Simulation summary

La₄BiPSe₂ (space group P2/m) by r²SCAN+rVV10 -> ρλ product along the least favorable axis 27.5 ×10⁻¹⁶ Ω m²
HfNiAl (space group P-62m) by r2SCAN -> ρλ product along the least favorable axis 162 ×10⁻¹⁶ Ω m²
LaAuCd (space group P6̄2m) by r2SCAN -> ρλ product along the least favorable axis 18.8 ×10⁻¹⁶ Ω m²
Ta2P3Se8 (space group Pbam) by r²SCAN+rVV10 -> ρλ product along the least favorable axis 131 ×10⁻¹⁶ Ω m²
TaNb₂Zn (space group P4/mmm) by r2SCAN -> ρλ product along the least favorable axis 12.2 ×10⁻¹⁶ Ω m²
CaLa3Ru (space group Cm) by r2SCAN -> ρλ product along the least favorable axis 48.0 ×10⁻¹⁶ Ω m²
MgPd5 (space group Cmmm) by r2SCAN -> ρλ product along the least favorable axis 13.5 ×10⁻¹⁶ Ω m²
CoNi (space group C2) by r2SCAN -> ρλ product along the least favorable axis 9.22 ×10⁻¹⁶ Ω m², transport spin polarization 76 %
YIrC2 (space group Amm2) by r2SCAN -> ρλ product along the least favorable axis 41.2 ×10⁻¹⁶ Ω m²
Pt₄Cu₄Au₅ (space group I4/m) by r2SCAN -> ρλ product along the least favorable axis 15.0 ×10⁻¹⁶ Ω m²
HfBi (space group Cmcm) by r2SCAN -> ρλ product along the least favorable axis 43.1 ×10⁻¹⁶ Ω m²
Sr₂ZnNbO₆ (space group P2₁/c) by r2SCAN -> ρλ product along the least favorable axis 36.2 ×10⁻¹⁶ Ω m², transport spin polarization -100 %